DFT results

aqueous complexation of [Pt(H2O)4]²⁺ by C2H8N2 yielding [Pt(C2H8N2)(H2O)2]²⁺ + 2 H2O, ligand, in any protonation state: ethylenediamine by ωB97M-V/C-PCM//B3LYP-D4 with no outer waters (remark: the same calculation in ωB97M-V/SMD missed its lab check) => log10 of the stability constant at 25 °C 41.2
substitution of C3H4N2 for H2O in aqueous [Mn(H2O)6]²⁺ to form [Mn(C3H4N2)(H2O)5]²⁺, ligand, in any protonation state: imidazole by r2SCAN-D4/SMD//B3LYP-D4 with no outer waters (remark: the same calculation in ωB97M-V/SMD missed its lab check; the method's mean absolute error on like measurements is 8.8 log units) => log10 of the stability constant at 25 °C 1.8
reaction between neutral C2H7NO and the [Cu(C2H7NO)(H2O)2]⁺ cation in water that yields [Cu(C2H7NO)2]⁺ and releases 2 H2O, ligand, in any protonation state: ethanolamine by ωB97M-V/SMD//B3LYP-D4 with no outer waters (remark: this method missed its lab check; the method's mean absolute error on like measurements is 8.1 log units) => log10 of the stability constant at 25 °C 8.1, ΔG° of reaction at 25 °C -46.0 kJ mol⁻¹
reaction between neutral C3H4N2 and the [Cu(C3H4N2)(H2O)3]⁺ cation in water that yields [Cu(C3H4N2)2]⁺ and releases 3 H2O, ligand, in any protonation state: pyrazole by LC-ωPBE-D3(BJ)/SMD//B3LYP-D4 with no outer waters (remark: the same calculation in ωB97M-V/SMD missed its lab check; the method's mean absolute error on like measurements is 8.8 log units) => log10 of the stability constant at 25 °C 8.5
reaction of [Au(NH3)(H2O)]⁺ with NH3 in water to give [Au(NH3)2]⁺ and H2O by ωB97M-V/SMD//B3LYP-D4 with no outer waters (remark: this method missed its lab check; the method's mean absolute error on like measurements is 8.1 log units) => log10 of the stability constant at 25 °C 12.4, ΔG° of reaction at 25 °C -70.5 kJ mol⁻¹
[In(H2O)6]³⁺(aq) + C6H5N3(aq) ⇌ [In(C6H5N3)(H2O)5]³⁺(aq) + H2O, ligand, in any protonation state: benzotriazole by PBE0-D3(BJ)/SMD//B3LYP-D4 with no outer waters (remark: the same calculation in ωB97M-V/SMD missed its lab check; the method's mean absolute error on like measurements is 8.8 log units) => log10 of the stability constant at 25 °C 1.2
aqueous-phase complex formation step [LaF2(H2O)6]⁺ + F⁻ ⇄ [LaF3(H2O)5] + H2O by ωB97M-V/SMD//B3LYP-D4 with no outer waters (remark: this method missed its lab check; the method's mean absolute error on like measurements is 8.1 log units) => log10 of the stability constant at 25 °C 9.3, ΔG° of reaction at 25 °C -53.3 kJ mol⁻¹
substitution of NH3 for H2O in aqueous [Zn(NH3)(H2O)5]²⁺ to form [Zn(NH3)2(H2O)4]²⁺ by r2SCAN-D4/SMD//B3LYP-D4 with no outer waters (remark: the same calculation in ωB97M-V/SMD missed its lab check; the method's mean absolute error on like measurements is 8.8 log units) => log10 of the stability constant at 25 °C 4.1
aqueous complex formation ([Co(H2O)6]^2+ + C6H4NO2^- = [Co(C6H4NO2)(H2O)4]^+ + 2 H2O), ligand, in any protonation state: picolinate by PBE0-D3(BJ)/SMD//B3LYP-D4 with no outer waters (remark: the same calculation in ωB97M-V/SMD missed its lab check; the method's mean absolute error on like measurements is 8.8 log units) => log10 of the stability constant at 25 °C 13.8
substitution of C3H4N2 for H2O in aqueous [Cu(H2O)6]²⁺ to form [Cu(C3H4N2)(H2O)5]²⁺, ligand, in any protonation state: pyrazole by r2SCAN-D4/SMD//B3LYP-D4 with no outer waters (remark: the same calculation in ωB97M-V/SMD missed its lab check; the method's mean absolute error on like measurements is 8.8 log units) => log10 of the stability constant at 25 °C 4.7
aqueous complexation of [Cd(H2O)7]²⁺ by C2H8N2 yielding [Cd(C2H8N2)(H2O)4]²⁺ + 3 H2O, ligand, in any protonation state: ethylenediamine by PBE0-D3(BJ)/SMD//B3LYP-D4 with 12 explicit outer waters (remark: the same calculation in ωB97M-V/SMD missed its lab check; the method's mean absolute error on like measurements is 2.2 log units; a structure keeps a stray imaginary mode) => log10 of the stability constant at 25 °C 11.5
the aqueous equilibrium [Ru(H2O)6]²⁺ + CH2N5⁻ ⇌ [Ru(CH2N5)(H2O)5]⁺ + H2O, ligand, in any protonation state: 5-aminotetrazolate by DLPNO-CCSD(T)/CBS//B3LYP-D4 plus ωB97M-V/SMD solvation with no outer waters (remark: the same calculation in ωB97M-V/SMD missed its lab check; the method's mean absolute error on like measurements is 9.5 log units) => log10 of the stability constant at 25 °C 13.3
the aqueous equilibrium [Cd(H2O)7]²⁺ + Cl⁻ ⇌ [CdCl(H2O)5]⁺ + 2 H2O by ωB97M-V/SMD//B3LYP-D4 with no outer waters (remark: this method missed its lab check; the method's mean absolute error on like measurements is 8.1 log units) => log10 of the stability constant at 25 °C 10.9, ΔG° of reaction at 25 °C -62.3 kJ mol⁻¹
aqueous complex formation ([Zn(H2O)6]^2+ + C4H5NO4^2- = [Zn(C4H5NO4)(H2O)3] + 3 H2O), ligand, in any protonation state: iminodiacetate by ωB97M-V/C-PCM//B3LYP-D4 with no outer waters (remark: the same calculation in ωB97M-V/SMD missed its lab check) => log10 of the stability constant at 25 °C 26.9
substitution of NH3 for H2O in aqueous [Fe(NH3)3(H2O)3]²⁺ to form [Fe(NH3)4(H2O)2]²⁺ by PBE0-D3(BJ)/SMD//B3LYP-D4 with no outer waters (remark: the same calculation in ωB97M-V/SMD missed its lab check; the method's mean absolute error on like measurements is 8.8 log units; a species may have a lower form) => log10 of the stability constant at 25 °C 3.5
[Ru(H2O)6]³⁺(aq) + C3H3NS(aq) ⇌ [Ru(C3H3NS)(H2O)5]³⁺(aq) + H2O, ligand, in any protonation state: thiazole by PBE0-D3(BJ)/SMD//B3LYP-D4 with no outer waters (remark: the same calculation in ωB97M-V/SMD missed its lab check; the method's mean absolute error on like measurements is 8.8 log units) => log10 of the stability constant at 25 °C 8.0
the aqueous equilibrium [Cu(H2O)6]²⁺ + NCS⁻ ⇌ [Cu(NCS)(H2O)5]⁺ + H2O, ligand, in any protonation state: thiocyanate by r2SCAN-D4/SMD//B3LYP-D4 with 12 explicit outer waters (remark: the same calculation in ωB97M-V/SMD missed its lab check; the method's mean absolute error on like measurements is 1.9 log units) => log10 of the stability constant at 25 °C 3.9
formation of [Sc(C5H7O2)(H2O)5]²⁺ and 2 H2O from [Sc(H2O)7]³⁺ and C5H7O2⁻ in aqueous solution, ligand, in any protonation state: acetylacetonate by r2SCAN-D4/SMD//B3LYP-D4 with no outer waters (remark: the same calculation in ωB97M-V/SMD missed its lab check; the method's mean absolute error on like measurements is 8.8 log units) => log10 of the stability constant at 25 °C 21.6
substitution of C7H6N2 for H2O in aqueous [Zn(H2O)6]²⁺ to form [Zn(C7H6N2)(H2O)5]²⁺, ligand, in any protonation state: benzimidazole by ωB97M-V/C-PCM//B3LYP-D4 with no outer waters (remark: the same calculation in ωB97M-V/SMD missed its lab check) => log10 of the stability constant at 25 °C 2.7
the aqueous equilibrium [CdCl3(H2O)3]⁻ + Cl⁻ ⇌ [CdCl4]²⁻ + 3 H2O by ωB97M-V/SMD//B3LYP-D4 with 12 explicit outer waters plus a DLPNO-CCSD(T) correction found without them (remark: the same calculation in ωB97M-V/SMD missed its lab check; the method's mean absolute error on like measurements is 2.3 log units) => log10 of the stability constant at 25 °C 0.6
reaction of [Co(H2O)6]²⁺ with C4H4NO2⁻ in water to give [Co(C4H4NO2)(H2O)5]⁺ and H2O, ligand, in any protonation state: succinimidate by ωB97M-V/C-PCM//B3LYP-D4 with no outer waters (remark: the same calculation in ωB97M-V/SMD missed its lab check) => log10 of the stability constant at 25 °C 15.4
substitution of N2H4 for H2O in aqueous [Cu(H2O)6]²⁺ to form [Cu(N2H4)(H2O)5]²⁺, ligand, in any protonation state: hydrazine by PBE0-D3(BJ)/SMD//B3LYP-D4 with no outer waters (remark: the same calculation in ωB97M-V/SMD missed its lab check; the method's mean absolute error on like measurements is 8.8 log units) => log10 of the stability constant at 25 °C 9.4
formation of [Ga(C7H5O2)(H2O)5]²⁺ from [Ga(H2O)6]³⁺ and C7H5O2⁻ in aqueous solution with release of H2O, ligand, in any protonation state: benzoate by LC-ωPBE-D3(BJ)/SMD//B3LYP-D4 with no outer waters (remark: the same calculation in ωB97M-V/SMD missed its lab check; the method's mean absolute error on like measurements is 8.8 log units) => log10 of the stability constant at 25 °C 13.6
the aqueous equilibrium [Ni(H2O)6]²⁺ + Br⁻ ⇌ [NiBr(H2O)5]⁺ + H2O by r2SCAN-D4/SMD//B3LYP-D4 with 12 explicit outer waters (remark: the same calculation in ωB97M-V/SMD missed its lab check; the method's mean absolute error on like measurements is 1.9 log units) => log10 of the stability constant at 25 °C -0.2